Computed values

Sr2MgCu (P4mm) by DFT-HSE06 -> electronic DOS in a window of about ±0.2 eV centered on the Fermi energy 0.340 states/eV per atom, mean magnitude of the group velocity on the Fermi surface 5.759 10⁵ m/s, polycrystalline shear modulus in the Voigt-Reuss-Hill approximation 12.91 GPa, Young's modulus E in the Hill approximation 32.39 GPa, elastic tensor component C11 40.50 GPa, elastic tensor component C12 9.67 GPa